Computed values

Task: estimate the r²SCAN+rVV10 result for an inhibitor layer of octylphosphonic acid (bound by OctPO3H2 → PC8H18O3* + ½ H2) on bare W(110) slab (1.48 nm² surface unit cell, packing density 0.7 molecules/nm²).
Answer: mean d_O-W at the adsorbate-surface interface 2.18 angstrom, mean Bader charge of the largest adsorbed fragment of a molecule -0.80 e and inhibitor-induced change in the dipole moment of the cell, relative to the uninhibited surface, positive if its positive end points away from the surface 0.83 e Å